Simulation summary

B2 FeAl, under biaxial strain of +1.6% in the (001) plane, other dimensions fixed | GGA-PBE (remark: without LO-TO splitting) | top optical phonon: 329 cm-1
HfTiO4 in P21/m | PBEsol+U+D3(BJ)-ATM | volume: 10.5 Å³/atom
NbWSe3S, nanosheet, +0.8% in-plane biaxial strain | GGA-PBEsol | work function: 5.55 eV
rhombohedral Ge3Si2 in R-3m | HSEsol | calculated smallest direct gap: 1.316 eV
orthorhombic As2Se5 in Fdd2 | MS2 (remark: doubtful: it includes the strain energy of another functional's geometry) | energy of formation: -0.04 eV/atom
trigonal W2Mo2S7Se in P3m1, under an applied pressure of 0.5 GPa | HSE06@PBE | calculated smallest direct gap: 1.690 eV
In3GaO6 in R3, +1% biaxial strain in the (0001) plane | r²SCAN | energy relative to the unstrained cell: 2.560 meV/atom | mean in-plane stress, positive in tension: 3.608 GPa
IrCoSi4 in R-3m | PET-OMat-S (machine-learned potential) | volume: 14.3 Å³/atom
orthorhombic niobium tungsten oxide (NbWO5) in Amm2, (001) plane strained biaxially by +1.2% | DFT-LDA | density of states within about 0.2 eV of the Fermi level: 0.451 states/eV per atom
alpha-quartz SiO2 in P3_121, (0001) plane strained biaxially by +1.5% | PBE+D4 (remark: doubtful) | hole mass (harmonic mean over directions): 3.528 m_e
hexagonal molybdenum tungsten sulfide (MoWS4) in P-6m2 | PET-OMat-S (machine-learned potential) (remark: doubtful: it includes the strain energy of another functional's geometry) | energy of formation: -0.83 eV/atom
triclinic H12CuPbN2O6 in P-1 | HSE | calculated band gap: 3.02 eV